First-principles data

Calculations on a neutral Ga-on-Se antisite (site 3 of 3) in GaIn3TeSe3 (Pmn21) (32-atom cell, from the pure elements) with DFT-LDA (remark: doubtful: it includes the strain energy of another functional's geometry) yield a formation enthalpy of 2.77 eV.

Calculations on a (10-10)-cut slab of Y3PTe2 (about 11 Å thick (on the ordered crystal's own axes), with S for the outermost Te) with r2SCAN meta-GGA yield a WF of 3.25 eV.

Calculations on the (100) surface of Y5CS5 (C2/m) (11.5 Å film) with HISS yield a D(E) averaged from about 0.2 eV below to about 0.2 eV above EF of 0.182 states/eV per atom.

With r2SCAN meta-GGA, we obtain for the (001) surface of SrCaAg3 (Cmcm) (9.3 Å film) an average nearest-neighbor distance ⟨dNN⟩ of 2.937 Å, a film thickness (nucleus to nucleus) of 7.177 Å and a smallest interatomic separation of 2.724 Å.

Calculations on CaCuSn (Pnma) with r2SCAN+SOC yield a D(E) averaged from about 0.4 eV below to about 0.4 eV above EF of 0.400 states/eV per atom.

Calculations on the (11-20) surface of AlZnPS (R3m) (17.2 Å film) with HSE06 hybrid DFT yield a surface energy of 0.73 J/m^2.

With r2SCAN meta-GGA, we obtain for the (10-10) surface of La-Cu-Al compound La2Cu3Al (P63/mmc) (9.6 Å film) a surface energy of 0.99 J/m^2.

With HISS, we obtain for TlLi2I2Cl (I-42m) a maximum zone-centre phonon frequency ω_max of the modelled cell of 404.4 cm-1.

Calculations on a (001) film of WCr (about 12 Å thick) with DFT (PBEsol) yield a D(E) averaged from about 0.2 eV below to about 0.2 eV above EF of 1.026 states/eV per atom.

Calculations on a (100)-cut slab of La-Ag-Zn compound LaAg2Zn2 (about 8 Å thick (on the ordered crystal's own axes), with Cu for the outermost Ag) with SOGGA yield a WF of 3.45 eV.

Calculations on a neutral Au-on-Ga antisite in Au6Cu3Ga2 (P-1) (33-atom cell) with r2SCAN meta-GGA yield a D(E) averaged from about 0.4 eV below to about 0.4 eV above EF of 0.272 states/eV per atom.

Calculations on a neutral Ga-site vacancy in gallium aluminum phosphide (GaAl5P6) (R3) (48-atom cell, from the pure elements) with PET-OMat-S (machine-learned potential) yield a formation enthalpy of 4.66 eV.

With HSE06 hybrid DFT, we obtain for the (010) surface of yttrium zirconium nitride (YZr5N6) (C2/m) (4.9 Å film) a WF of 2.80 eV.

Calculations on a neutral Al-on-As antisite (site 3 of 7) in InGa3Al3As7 (R3m) (42-atom cell) with AM05 (remark: doubtful: the moment doesn't fit the electron count, so bands are partly filled on this k-mesh) yield a total spin magnetic moment of the cell of 1 μ_B and a max. atomic spin moment ms of 0.067 μ_B.

With HSE06 hybrid DFT, we obtain for a Br dopant on a Cl site in a sheet of thallium oxychloride (1 in 8) a unit-cell parameter a of 3.691 Å, a lattice parameter b of 4.187 Å, a vertical height h between the lowest and highest atoms of 5.941 Å, an average distance from the impurity site to the 2 nearest atoms of 2.717 Å and a per-atom area change ΔA/A0 of 0.230 %.

With r2SCAN+SOC, we obtain for a Zr dopant on a Sc site in scandium niobium silicide (Sc2NbSi2) (P4/mbm) (1 in 12) (remark: doubtful: it includes the strain energy of another functional's geometry) a substitution energy of -0.47 eV.

Calculations on a neutral Se-site vacancy in SnSSe (P63mc) (24-atom cell) with r2SCAN+D3(BJ) yield an average outward displacement of the defect's nearest neighbors of 0.007 Å and a largest displacement magnitude among host-lattice atoms of 0.626 Å.

With HISS, we obtain for beta-tungsten disilicide a calculated widest DOS gap near the Fermi level EF of 0.529 eV and a calculated HOMO-LUMO gap of 0.529 eV. In the lab, WSi2 (hexagonal, P6222) shows a band gap of 0.4 eV (film, resistivity vs temperature).

With r2SCAN meta-GGA, we obtain for NaTePO5 (P-1) a unit-cell parameter a of 5.609 Å, a lattice parameter b of 6.519 Å, a cell parameter along the c axis of 6.803 Å, a D_calc of 4.132 g/cm3, an average nearest-neighbor distance ⟨dNN⟩ of 1.723 Å and an average nearest-neighbor distance around P (CN = 4) of 1.542 Å.

With r2SCAN+D3(BJ)-ATM, we obtain for a neutral Zr-site vacancy in Zr-Cu-Zn compound ZrCu4Zn (F-43m) (24-atom cell) a D(E) averaged from about 0.4 eV below to about 0.4 eV above EF of 0.465 states/eV per atom.

Calculations on Sb substituting for Te (site 1 of 2) in CdZn3S2Te2 (P3m1) (1 in 8) with r2SCAN+D4 yield a substitution energy of 1.48 eV.

With DFT-LDA, we obtain for a neutral Mo-site vacancy in Mo-Al compound Mo2Al (P-3m1) (27-atom cell, Al-rich) (remark: doubtful: it includes the strain energy of another functional's geometry) a formation enthalpy of 2.33 eV.

Calculations on Al substituting for Zn in Ni6Zn2C (Fm-3m) (1 in 8) with HSE06 hybrid DFT (remark: doubtful: it includes the strain energy of another functional's geometry) yield a substitution energy of -1.05 eV.

With r2SCAN meta-GGA, we obtain for LaFCl2 (Cmcm) (remark: doubtful) a me* of 9.21 mₑ.